Simulation summary

[GGA-PBEsol] orthorhombic Ba3ZrTi2O9 in Amm2, external pressure of 12 GPa: calculated smallest direct gap = 2.236 eV
[HSE06+D3] S in P21/c, at 6 GPa: calculated smallest direct gap = 2.824 eV
[LDA] 1T-Sc2CCl2 in P-3m1: calculated smallest direct gap = 1.030 eV
[vdW-DF3-opt2] trigonal GaGeS3 in P-31m: calculated smallest direct gap = 1.381 eV